Within DFT (PBEsol), InB3P4 (I-42m) is found to have a hole mass (harmonic mean over directions) of 0.253 m_e, a shear modulus (Hill average) of 93.93 GPa, a Young's modulus (Hill average) of 226.6 GPa, an elastic constant C11 of 225.4 GPa and an elastic constant C12 of 79.75 GPa.

Within PBEsol+D3, rutile MgF2 (P42/mnm) (+2% uniaxial strain along [001]) is found to have a hole mass (harmonic mean over directions) of 3.008 m_e, an energy relative to the unstrained cell of 2.181 meV/atom and a uniaxial stress, positive in tension of 3.030 GPa.

Within DFT (PBEsol), Sr3SnTe4 (Pm-3m) is found to have a hole mass (harmonic mean over directions) of 0.087 m_e, a shear modulus (Hill average) of 20.87 GPa, a Young's modulus (Hill average) of 52.77 GPa, a highest zone-centre vibration of the computed cell of 137.4 cm⁻¹, a Poisson's ratio (Hill average) of 0.264 and a longitudinal speed of sound in a polycrystal of 3.516 km/s.

Within DFT (PBE), BeCdSSe (P3m1) is found to have a hole mass (harmonic mean over directions) of 0.381 m_e.

Within DFT-LDA, Sr2AsBr (R-3m) is found to have a hole mass (harmonic mean over directions) of 0.508 m_e.

vacancy-ordered double perovskite Cs2SnCl6 (Fm-3m) (-1% biaxial strain in the (001) plane) was studied in AM05 (remark: doubtful), where its hole mass (harmonic mean over directions) equals 1.985 m_e.

Within revPBE, wurtzite AlN (P63mc) (+2% biaxial strain in the (0001) plane) is found to have a hole mass (harmonic mean over directions) of 0.646 m_e.

Within DFT (PBEsol), wurtzite ZnO is found to have a hole mass (harmonic mean over directions) of 0.409 m_e, a shear modulus (Hill average) of 39.45 GPa, a Young's modulus (Hill average) of 108.6 GPa, an elastic constant C11 of 203.2 GPa and an elastic constant C12 of 126.8 GPa. Measurements on it find a hole mass of 0.59 m_e (overall value), a shear modulus of 45.6 GPa (polycrystal, 298 K, density 5700 kg/m3, read from graph), a Young's modulus of 119 GPa (ceramic, 298 K, 0.5% porosity), a C11 of 210 GPa (single crystal) and a C12 of 117.7 GPa (hexagonal).